Simulation summary

- amorphous Si3N4 with surface densities of 4.3 NH2 and 4.3 NH per nm², reaction [C5H7O2]* + MoCp2H2 → H* + [C5H7O2]MoH(C5H5)2 (MoCp2H2 = bis(cyclopentadienyl)dihydridomolybdenum) at a full inhibitor layer of acetylacetone (enol) (bound by Hacac + NH2* → C5H7O2* + NH3; 3.4 per nm²), 1.16 nm² cell, gas at 10 Pa: transition-state theory on HSE06-D3(BJ)//r2SCAN+rVV10 (remark: not checked against measurements; a structure isn't fully relaxed; from a constrained structure, not a true saddle; its edge-sharing tetrahedra may be unusually reactive; one patch of a glass that a learned potential made; the slab has a lower form; with estimated vibrations) Arrhenius activation energy for reaction from the adsorbed state (250 °C) 6.43 eV, log10 k_fwd (k_fwd in s⁻¹, adsorbed reactant) at 250 °C -50.4, lg of the reactive collision probability at the surface at 250 °C -61.9
- clean (0001) surface of ruthenium, reaction Ta(NMe2)5 → C10H29N5Ta* + H* (by C-H scission; Ta(NMe2)5 = pentakis(dimethylamido)tantalum) at a full inhibitor layer of (dimethylamino)trimethylsilane (bound by SiMe3(NMe2) → SiC5H14N* + ½ H2; 1.9 per nm²), less one molecule per cell,, 1.57 nm² cell, gas at 10 Pa: transition-state theory on r2SCAN+rVV10 (remark: not checked against measurements; with estimated vibrations) Arrhenius activation energy for reaction from the adsorbed state (250 °C) 0.61 eV, log10 of the first-order pre-exponential factor for reaction of the adsorbed species in s⁻¹ at 250 °C 9.6, log10 k_fwd (k_fwd in s⁻¹, adsorbed reactant) at 250 °C 3.7, log10(k_rev/s⁻¹) at 250 °C 2.6, lg of the reactive collision probability at the surface at 250 °C -2.9
- OH-terminated amorphous Ta2O5 (4.7 OH nm⁻²), reaction [C6H5N]H* + HfCl4 → [C6H5N]HfCl3* + HCl at a full inhibitor layer of aniline (bound by aniline + OH* → C6H6N* + H2O; 3.9 per nm²), 1.27 nm² cell, gas at 10 Pa: transition-state theory on r2SCAN+rVV10 (remark: not checked against measurements; one patch of a glass that a learned potential made; the slab has a lower form; with estimated vibrations) Arrhenius activation energy for reaction from the adsorbed state (250 °C) 1.96 eV, log10 of the first-order pre-exponential factor for reaction of the adsorbed species in s⁻¹ at 250 °C 13.1, log10 k_fwd (k_fwd in s⁻¹, adsorbed reactant) at 250 °C -5.8, log10(k_rev/s⁻¹) at 250 °C 10.3, lg of the reactive collision probability at the surface at 250 °C -17.3
- methylated a-SiO2 (SiOCH model) with 2.8 Si-CH3 and 1.4 OH per nm², reaction O-H* + butanal → O-(butanal·H)*, 1.45 nm² cell, gas at 10 Pa: transition-state theory on rev-vdW-DF2//r2SCAN+rVV10 (remark: this method missed its lab check on sticking probabilities; one patch of a glass that a learned potential made; the slab may have a lower form) Arrhenius activation energy for reaction from the adsorbed state (250 °C) 1.60 eV, log10 k_fwd (k_fwd in s⁻¹, adsorbed reactant) at 250 °C -3.2, log10(k_rev/s⁻¹) at 250 °C -0.8, log10 of forward reaction events per site per second at 250 °C, disregarding the reverse reaction -9.6
- bare TiN(100), reaction [C4H9O3P]H* + RuCp2 → [C4H9O3P]Ru(C5H5)* + CpH (RuCp2 = bis(cyclopentadienyl)ruthenium) at a full inhibitor layer of butylphosphonic acid (bound by BuPO3H2 → PC4H10O3* + ½ H2; 5.6 per nm²), 1.78 nm² cell, gas at 10 Pa: transition-state theory on r2SCAN+rVV10 (remark: not checked against measurements; from a constrained structure, not a true saddle; its electronic state is in doubt; with estimated vibrations) Arrhenius activation energy for reaction from the adsorbed state (250 °C) 8.93 eV, log10 of the first-order pre-exponential factor for reaction of the adsorbed species in s⁻¹ at 250 °C 12.8, log10 k_fwd (k_fwd in s⁻¹, adsorbed reactant) at 250 °C -73.3
- Si(100)-(2×1):H with one H per dimer atom, reaction Ru(dmbd)(CO)3 → Ru(dmbd)(CO)2* + CO (Ru(dmbd)(CO)3 = tricarbonyl(2,3-dimethylbutadiene)ruthenium), 1.18 nm² cell, gas at 10 Pa: transition-state theory on HSE06-D3(BJ)//r2SCAN+rVV10 (remark: r2SCAN+rVV10 missed its lab check on sticking probabilities; with estimated vibrations) Arrhenius activation energy for reaction from the adsorbed state (250 °C) 1.62 eV, log10 k_fwd (k_fwd in s⁻¹, adsorbed reactant) at 250 °C -1.7, log10(k_rev/s⁻¹) at 250 °C 3.2, lg of the reactive collision probability at the surface at 250 °C -14.0
- Cu2O(100) with bridging OH at an areal density of 5.6/nm², standing in for copper's native oxide, reaction O-H* + Ru(tmm)(CO)3 → O-Ru(CO)3(tmm·H)* (Ru(tmm)(CO)3 = tricarbonyl(trimethylenemethane)ruthenium) at a full inhibitor layer of acetylacetone (enol) (bound by Hacac + OH* → C5H7O2* + H2O; 2.8 per nm²), less one molecule per cell,, 1.43 nm² cell, gas at 10 Pa: transition-state theory on optB88-vdW//r2SCAN+rVV10 (remark: not checked against measurements; with estimated vibrations) Arrhenius activation energy for reaction from the adsorbed state (250 °C) 1.28 eV, log10 k_fwd (k_fwd in s⁻¹, adsorbed reactant) at 250 °C 0.5, log10(k_rev/s⁻¹) at 250 °C 6.2, log10 of forward reaction events per site per second at 250 °C, disregarding the reverse reaction -6.2
- bare Cu(111), reaction Hf(OtBu)4 → Hf(OtBu)3* + OtBu* (Hf(OtBu)4 = tetrakis(tert-butoxo)hafnium) at a full inhibitor layer of butanethiol (bound by BuSH → C4H9S* + ½ H2; 6.1 per nm²), 1.48 nm² cell, gas at 10 Pa: transition-state theory on r2SCAN+rVV10 (remark: not checked against measurements; a higher saddle may lie on the way; a surface atom is drawn up, over an unknown barrier; an inhibitor lifts off the surface, over an unknown barrier; an unconfirmed saddle; includes a rearrangement of the surface; the inhibitors move aside, over an unknown barrier; with estimated vibrations) Arrhenius activation energy for reaction from the adsorbed state (250 °C) 2.97 eV, log10 of the first-order pre-exponential factor for reaction of the adsorbed species in s⁻¹ at 250 °C 12.7, log10 k_fwd (k_fwd in s⁻¹, adsorbed reactant) at 250 °C -15.9, log10 of forward reaction events per site per second at 250 °C, disregarding the reverse reaction -28.4
- amorphous Al2O3 with 7.2 OH per nm², reaction Mo(CO)6 → Mo(CO)5* + CO at a full inhibitor layer of butylamine (bound by BuNH2 + OH* → C4H10N* + H2O; 3.6 per nm²), less one molecule per cell,, 1.11 nm² cell, gas at 10 Pa: transition-state theory on ωB97M-V//r2SCAN+rVV10 (remark: not checked against measurements; an unconfirmed saddle; one patch of a glass that a learned potential made; the slab has a lower form; with estimated vibrations) Arrhenius activation energy for reaction from the adsorbed state (250 °C) 1.08 eV, log10 k_fwd (k_fwd in s⁻¹, adsorbed reactant) at 250 °C 2.0, log10(k_rev/s⁻¹) at 250 °C 11.4, lg of the reactive collision probability at the surface at 250 °C -8.4
- clean (110) surface of tungsten, reaction Mo(C6H6)2 → C12H11Mo* + H* (by C-H scission) at a full inhibitor layer of bis(dimethylamino)dimethylsilane (bound by SiMe2(NMe2)2 → SiC4H12N* + C2H6N*; 1.3 per nm²), 1.48 nm² cell, gas at 10 Pa: transition-state theory on optB88-vdW//r2SCAN+rVV10 (remark: not checked against measurements; the inhibitors move aside, over an unknown barrier; with estimated vibrations) Arrhenius activation energy for reaction from the adsorbed state (250 °C) 0.88 eV, log10 k_fwd (k_fwd in s⁻¹, adsorbed reactant) at 250 °C 3.5, log10(k_rev/s⁻¹) at 250 °C 7.8
- hydroxylated monoclinic ZrO2(-111) facet bearing 4.5 bridging OH groups per square nanometer, reaction Ru(tmm)(CO)3 → Ru(tmm)(CO)2* + CO (Ru(tmm)(CO)3 = tricarbonyl(trimethylenemethane)ruthenium) at a full inhibitor layer of aniline (bound by aniline + OH* → C6H6N* + H2O; 2.3 per nm²), less one molecule per cell,, 1.33 nm² cell, gas at 10 Pa: transition-state theory on ωB97M-V//r2SCAN+rVV10 (remark: not checked against measurements; an unconfirmed saddle; with estimated vibrations) Arrhenius activation energy for reaction from the adsorbed state (250 °C) 1.82 eV, log10 k_fwd (k_fwd in s⁻¹, adsorbed reactant) at 250 °C -4.5, log10(k_rev/s⁻¹) at 250 °C 6.6, lg of the reactive collision probability at the surface at 250 °C -11.5
- OH-terminated amorphous HfO2 (6.7 OH nm⁻²), reaction O-H* + HfCl4 → O-HfCl3* + HCl at a full inhibitor layer of butanethiol (bound by BuSH + OH* → C4H9S* + H2O; 3.3 per nm²), less one molecule per cell,, 1.19 nm² cell, gas at 10 Pa: transition-state theory on optB88-vdW//r2SCAN+rVV10 (remark: not checked against measurements; an unconfirmed saddle; one patch of a glass that a learned potential made; with estimated vibrations) Arrhenius activation energy for reaction from the adsorbed state (250 °C) 0.76 eV, log10 k_fwd (k_fwd in s⁻¹, adsorbed reactant) at 250 °C 5.8, log10(k_rev/s⁻¹) at 250 °C 10.2, lg of the reactive collision probability at the surface at 250 °C 0.0
- (0001) surface of wurtzite CoO bearing 5.7 bridging OH groups per square nanometre, representing cobalt native oxide, reaction [C2H3O2]* + Ru(tmm)(CO)3 → [C2H3O2]Ru(tmm)(CO)2* + CO (Ru(tmm)(CO)3 = tricarbonyl(trimethylenemethane)ruthenium) at a full inhibitor layer of acetic acid (bound by AcOH + OH* → C2H3O2* + H2O; 5.7 per nm²), 1.40 nm² cell, gas at 10 Pa: transition-state theory on HSE06-D3(BJ)//r2SCAN+rVV10 (remark: not checked against measurements; an unconfirmed saddle; with estimated vibrations) Arrhenius activation energy for reaction from the adsorbed state (250 °C) 2.23 eV, log10 k_fwd (k_fwd in s⁻¹, adsorbed reactant) at 250 °C -8.5, log10(k_rev/s⁻¹) at 250 °C 7.7, lg of the reactive collision probability at the surface at 250 °C -23.0
- amorphous MoO3 surface bearing 4.1 OH groups per square nanometer, a model of the native oxide on Mo metal, reaction O-H* + Ru(EtCp)(NC4H4) → O-Ru(EtCp)* + pyrrole (Ru(EtCp)(NC4H4) = (ethylcyclopentadienyl)(pyrrolyl)ruthenium), 1.46 nm² cell, gas at 10 Pa: transition-state theory on rev-vdW-DF2//r2SCAN+rVV10 (remark: this method missed its lab check on sticking probabilities; an upper limit; from a constrained structure, not a true saddle; one patch of a glass that a learned potential made; with estimated vibrations) Arrhenius activation energy for reaction from the adsorbed state (250 °C) 0.55 eV, log10 k_fwd (k_fwd in s⁻¹, adsorbed reactant) at 250 °C 7.3, lg of the reactive collision probability at the surface at 250 °C -0.1